* AgCs$_{3}$O (P6$_{3}$/mmc), -1% biaxial strain parallel to (10$\bar{1}$0): DFT-LDA energy difference ΔE with respect to the unstrained lattice 0.717 meV per atom, half-trace of the in-plane stress tensor (compression negative) -0.330 GPa